Calculated properties

## amorphous Zn69Sn24Al7 oxide
r2SCAN+rVV10 results
remark: a learned potential made the glass
⟨Z*⟩ of Al: 2.81 e
⟨Z*⟩ of O: -2.05 e
⟨Z*⟩ of Sn: 3.93 e
⟨Z*⟩ of Zn: 2.14 e

## amorphous Ge8Sb40Se52 (at.%)
r2SCAN+rVV10 results
remark: a learned potential made the glass
⟨Z*⟩ of Ge: 2.42 e
⟨Z*⟩ of Sb: 2.26 e
⟨Z*⟩ of Se: -2.09 e

## amorphous Ge33Se67 (at.%)
r2SCAN+rVV10 results
remark: a learned potential made the glass
⟨Z*⟩ of Ge: 2.33 e
⟨Z*⟩ of Se: -1.15 e

## amorphous Si27.4Y4.1Al3.7Mg2.2O50N12.5
r2SCAN+rVV10 results
remark: a learned potential made the glass
⟨Z*⟩ of Al: 2.77 e
⟨Z*⟩ of Mg: 2.08 e
⟨Z*⟩ of N: -2.15 e
⟨Z*⟩ of O: -1.83 e
⟨Z*⟩ of Si: 3.24 e
⟨Z*⟩ of Y: 3.61 e

## amorphous Si20As44Se36 (at.%)
r2SCAN+rVV10 results
remark: a learned potential made the glass
⟨Z*⟩ of As: 0.14 e
⟨Z*⟩ of Se: -1.29 e
⟨Z*⟩ of Si: 2.08 e

## amorphous (ZrO2)0.693(Ta2O5)0.261(Lu2O3)0.046
r2SCAN+rVV10 results
remark: a learned potential made the glass
⟨Z*⟩ of Lu: 3.91 e
⟨Z*⟩ of O: -2.52 e
⟨Z*⟩ of Ta: 5.94 e
⟨Z*⟩ of Zr: 5.29 e

## amorphous B53P26Si21 oxide
r2SCAN+rVV10 results
remark: a learned potential made the glass
⟨Z*⟩ of B: 2.38 e
⟨Z*⟩ of O: -1.55 e
⟨Z*⟩ of P: 3.47 e
⟨Z*⟩ of Si: 3.39 e

## amorphous (SiO2)0.857(K2O)0.143
r2SCAN+rVV10 results
remark: a learned potential made the glass; the cells have voids
⟨Z*⟩ of K: 1.16 e
⟨Z*⟩ of O: -1.58 e
⟨Z*⟩ of Si: 3.04 e

## amorphous Y39Hf31Zr30 oxynitride with 29% N
r2SCAN+rVV10 results
remark: a learned potential made the glass
⟨Z*⟩ of Hf: 4.69 e
⟨Z*⟩ of N: -3.19 e
⟨Z*⟩ of O: -2.62 e
⟨Z*⟩ of Y: 3.88 e
⟨Z*⟩ of Zr: 4.84 e

## amorphous Si0.79Al0.21O0.42N0.98
r2SCAN+rVV10 results
remark: a learned potential made the glass
⟨Z*⟩ of Al: 2.81 e
⟨Z*⟩ of N: -2.33 e
⟨Z*⟩ of O: -2.00 e
⟨Z*⟩ of Si: 3.22 e

## amorphous SnO2–ZnO (55 mol% SnO2, 45 mol% ZnO)
r2SCAN+rVV10 results
remark: a learned potential made the glass
⟨Z*⟩ of O: -2.08 e
⟨Z*⟩ of Sn: 4.03 e
⟨Z*⟩ of Zn: 2.23 e

## amorphous (HfO2)0.699(La2O3)0.205(SrO)0.096
r2SCAN+rVV10 results
remark: a learned potential made the glass
⟨Z*⟩ of Hf: 4.75 e
⟨Z*⟩ of La: 4.18 e
⟨Z*⟩ of O: -2.50 e
⟨Z*⟩ of Sr: 2.59 e

## amorphous (SiO2)0.596(MgO)0.34(Al2O3)0.064
r2SCAN+rVV10 results
remark: a learned potential made the glass
⟨Z*⟩ of Al: 2.69 e
⟨Z*⟩ of Mg: 2.04 e
⟨Z*⟩ of O: -1.68 e
⟨Z*⟩ of Si: 3.12 e

## amorphous HfO2–ZrO2 (64 mol% HfO2, 36 mol% ZrO2)
r2SCAN+rVV10 results
remark: a learned potential made the glass
⟨Z*⟩ of Hf: 5.07 e
⟨Z*⟩ of O: -2.54 e
⟨Z*⟩ of Zr: 5.15 e

## amorphous Si0.72Ca0.17Al0.11O0.56N0.81
r2SCAN+rVV10 results
remark: a learned potential made the glass
⟨Z*⟩ of Al: 2.67 e
⟨Z*⟩ of Ca: 2.43 e
⟨Z*⟩ of N: -2.31 e
⟨Z*⟩ of O: -1.96 e
⟨Z*⟩ of Si: 3.14 e

## amorphous Si90Y10 oxynitride with 48% N
r2SCAN+rVV10 results
remark: a learned potential made the glass
⟨Z*⟩ of N: -2.26 e
⟨Z*⟩ of O: -1.92 e
⟨Z*⟩ of Si: 3.23 e
⟨Z*⟩ of Y: 3.56 e

## amorphous In2O3–Ga2O3 (67 mol% In2O3, 33 mol% Ga2O3)
r2SCAN+rVV10 results
remark: a learned potential made the glass
⟨Z*⟩ of Ga: 2.95 e
⟨Z*⟩ of In: 3.24 e
⟨Z*⟩ of O: -2.10 e

## amorphous (In2O3)0.325(SnO2)0.517(SiO2)0.159
r2SCAN+rVV10 results
remark: a learned potential made the glass
⟨Z*⟩ of In: 3.33 e
⟨Z*⟩ of O: -2.06 e
⟨Z*⟩ of Si: 3.35 e
⟨Z*⟩ of Sn: 4.04 e

## amorphous Zr19.9Nb7.7Hf4.5O67.9
r2SCAN+rVV10 results
remark: a learned potential made the glass
⟨Z*⟩ of Hf: 5.18 e
⟨Z*⟩ of Nb: 5.95 e
⟨Z*⟩ of O: -2.57 e
⟨Z*⟩ of Zr: 5.32 e

## amorphous GeO2–TiO2 (86 mol% GeO2, 14 mol% TiO2)
r2SCAN+rVV10 results
remark: a learned potential made the glass
⟨Z*⟩ of Ge: 3.39 e
⟨Z*⟩ of O: -1.74 e
⟨Z*⟩ of Ti: 4.07 e

## amorphous (SiO2)0.628(B2O3)0.134(CaO)0.209(Al2O3)0.029
r2SCAN+rVV10 results
remark: a learned potential made the glass
⟨Z*⟩ of Al: 2.66 e
⟨Z*⟩ of B: 2.22 e
⟨Z*⟩ of Ca: 2.32 e
⟨Z*⟩ of O: -1.65 e
⟨Z*⟩ of Si: 3.14 e

## amorphous (Al2O3)0.29(La2O3)0.237(HfO2)0.366(ZrO2)0.107
r2SCAN+rVV10 results
remark: a learned potential made the glass
⟨Z*⟩ of Al: 2.83 e
⟨Z*⟩ of Hf: 4.73 e
⟨Z*⟩ of La: 4.12 e
⟨Z*⟩ of O: -2.31 e
⟨Z*⟩ of Zr: 4.81 e

## amorphous As16S84 (at.%)
r2SCAN+rVV10 results
remark: a learned potential made the glass
⟨Z*⟩ of As: 1.67 e
⟨Z*⟩ of S: -0.32 e

## amorphous Si52Na20P16B12 oxide
r2SCAN+rVV10 results
remark: a learned potential made the glass
⟨Z*⟩ of B: 2.22 e
⟨Z*⟩ of Na: 1.10 e
⟨Z*⟩ of O: -1.55 e
⟨Z*⟩ of P: 3.25 e
⟨Z*⟩ of Si: 3.18 e

## amorphous SnO2–ZrO2 (77 mol% SnO2, 23 mol% ZrO2)
r2SCAN+rVV10 results
remark: a learned potential made the glass
⟨Z*⟩ of O: -2.18 e
⟨Z*⟩ of Sn: 4.18 e
⟨Z*⟩ of Zr: 5.02 e

## amorphous In72Sn22Zn6 oxide
r2SCAN+rVV10 results
remark: a learned potential made the glass
⟨Z*⟩ of In: 3.28 e
⟨Z*⟩ of O: -2.13 e
⟨Z*⟩ of Sn: 3.97 e
⟨Z*⟩ of Zn: 2.16 e

## amorphous Hf48Sr22La20Ba10 oxide
r2SCAN+rVV10 results
remark: a learned potential made the glass
⟨Z*⟩ of Ba: 2.78 e
⟨Z*⟩ of Hf: 4.57 e
⟨Z*⟩ of La: 4.07 e
⟨Z*⟩ of O: -2.43 e
⟨Z*⟩ of Sr: 2.52 e

## amorphous (Al2O3)0.6(HfO2)0.4
r2SCAN+rVV10 results
remark: a learned potential made the glass
⟨Z*⟩ of Al: 2.86 e
⟨Z*⟩ of Hf: 4.61 e
⟨Z*⟩ of O: -2.02 e

## amorphous Si76Ga24 oxide
r2SCAN+rVV10 results
remark: a learned potential made the glass
⟨Z*⟩ of Ga: 2.67 e
⟨Z*⟩ of O: -1.64 e
⟨Z*⟩ of Si: 3.22 e

## amorphous Si39Te61 (at.%)
r2SCAN+rVV10 results
remark: a learned potential made the glass
⟨Z*⟩ of Si: 1.46 e
⟨Z*⟩ of Te: -0.93 e

## amorphous (HfO2)0.721(Ta2O5)0.093(ZrO2)0.186
r2SCAN+rVV10 results
remark: a learned potential made the glass
⟨Z*⟩ of Hf: 5.06 e
⟨Z*⟩ of O: -2.49 e
⟨Z*⟩ of Ta: 5.80 e
⟨Z*⟩ of Zr: 5.16 e

## amorphous Ge23Si29Se24S24 (at.%)
r2SCAN+rVV10 results
remark: a learned potential made the glass
⟨Z*⟩ of Ge: 0.97 e
⟨Z*⟩ of S: -1.66 e
⟨Z*⟩ of Se: -1.42 e
⟨Z*⟩ of Si: 1.79 e